Simulation summary

AuPd<sub>4</sub>Mg<sub>3</sub> [Pmmm, no. 47] | r2SCAN | color coordinate L* 82 | color coordinate a* 0.00 | CIE b* 3 | C* 3
C<sub>7</sub>H<sub>9</sub>Cl<sub>2</sub>GaN [C2/m, no. 12] | HSE06 | computed lowest direct bandgap 4.19 eV | computed electronic band gap E<sub>g</sub> with SOC included 4.19 eV
CsInNpF6 [P312] | r2SCAN+U | per-atom electron population of the occupied Np(6d) states 1.2 | neptunium 6d band centre (filled states only, valence band top at zero) -4.57 eV | per-atom electron population of the occupied Np(5f) states 3.6 | neptunium 5f band centre (filled states only, valence band top at zero) -0.97 eV | per-atom electron population of the occupied F(2p) states 5.5 | fluorine 2p band centre (filled states only, valence band top at zero) -3.81 eV
ULiNa<sub>2</sub>S<sub>4</sub> [P2/m, no. 10] | r2SCAN | magnitude of the U spin magnetic moment with spin-orbit coupling 1.06 Bohr magnetons
GaIr<sub>2</sub>Ni<sub>6</sub> [P-1, no. 2] | r2SCAN | shortest Ni–Ga bond length 2.45 Å | smallest nickel–nickel separation d<sub>min</sub> 2.47 Å | shortest Ni–Ir bond length 2.51 Å | shortest Ir–Ga bond length 2.56 Å
Bi<sub>2</sub>AuRh<sub>2</sub> [P4/mbm, no. 127] | r2SCAN | Re(ε) at 633 nm 0.49 | imaginary part of the dielectric constant at a wavelength of 633 nm 19
layered perovskite TiYNaO<sub>4</sub> [Pbcm, no. 57] | r2SCAN | r²SCAN bandgap excluding SOC 2.97 eV
NaBa2Ni3O6 [C2/m] | r2SCAN+U | energy separation between the spin-up and spin-down valence band maxima 0.17 eV | E<sub>CBM</sub>(opposite spin) − E<sub>CBM</sub> 0.78 eV
ScMn2Ge2 [I4/mmm] | r2SCAN | partial DOS of Sc 3d states at E<sub>F</sub> per eV and Sc atom 0.73 | partial DOS of Mn 3d states at E<sub>F</sub> per eV and Mn atom 0.97 | partial DOS of Ge 4s states at E<sub>F</sub> per eV and Ge atom 0.020 | partial DOS of Ge 4p states at E<sub>F</sub> per eV and Ge atom 0.18
Sn<sub>4</sub>Ag<sub>3</sub>PtBa<sub>2</sub> [P-4m2, no. 115] | r2SCAN | per-atom electron population of the occupied Ba(5p) states 6.0 | occupied Ba 5p band center relative to the Fermi level -13.68 eV | per-atom electron population of the occupied Pt(5d) states 9.2 | occupied Pt 5d band center relative to the Fermi level -3.02 eV | per-atom electron population of the occupied Ag(4d) states 9.8 | occupied Ag 4d band center relative to the Fermi level -5.18 eV
PtPd<sub>2</sub>LaP [P4/nmm, no. 129] | r2SCAN | ΔE<sub>f</sub> -1.07 eV atom⁻¹
CrNaSe<sub>2</sub> [R-3m, no. 166] | r2SCAN | dE_g/dP 23.8 meV/GPa | computed volume deformation potential of the band gap a<sub>V</sub> -1.24 eV | computed slope of the minimum direct gap vs. ln(V/V<sub>0</sub>) -1.09 eV | volume scaling exponent of the magnetic moment 0.37 | inverse volume compressibility 52.2 GPa